U2Co3Al (P63/mmc): calculated and measured properties

### Lattice constant c
| source | value | notes |
|---|---|---|
| DFT (PBEsol) | 7.581 Å | calculated |
| expt. | 7.693 Å | MgZn2 type |

### Lattice constant a
| source | value | notes |
|---|---|---|
| DFT (PBEsol) | 5.054 Å | calculated |
| expt. | 5.12 Å | MgZn2 type |

### Density
| source | value | notes |
|---|---|---|
| DFT (PBEsol) | 13.46 g/cm³ | calculated |
| DFT (PBE) | 12.89 g/cm³ | calculated |
| DFT (r2SCAN) | 12.91 g/cm³ | calculated |
| expt. | 12.97 g/cm³ | MgZn2 type, X-ray density |